* ZrFe2Si2 (I4/mmm): DFT (r2SCAN) mean Bader charge (Zr) 1.58 e, mean Bader charge (Fe) 0.05 e, mean Bader charge (Si) -0.84 e
* monoclinic K₃Al(PO₄)₂ (C2/m, no. 12): DFT (r2SCAN) electrons per atom (filled shells, K 3p) 6.0, band centre from the valence band top (filled shells, K 3p) -11.71 eV, electrons per atom (filled shells, Al 3p) 0.8, band centre from the valence band top (filled shells, Al 3p) -5.90 eV, electrons per atom (filled shells, P 3p) 1.1, band centre from the valence band top (filled shells, P 3p) -5.08 eV